Simulation summary

Compound, System, Functional, Remark, Energy of the transition state with respect to the separated reactants [eV], Activation barrier from the adsorbed state [eV]
clean Ru(0001), "reaction [C6H5FN]* + Ru(tmm)(CO)3 → [C6H5FN]Ru(tmm)(CO)2* + CO (Ru(tmm)(CO)3 = tricarbonyl(trimethylenemethane)ruthenium) at a full inhibitor layer of FC6H4NH2 (bound by FC6H4NH2 → C6H5NF* + ½ H2; 2.5 per nm²), less one molecule per cell,, 1.57 nm² surface unit cell", rev-vdW-DF2//r2SCAN+rVV10, "not checked against measurements; from a constrained structure, not a true saddle", 0.81, 1.02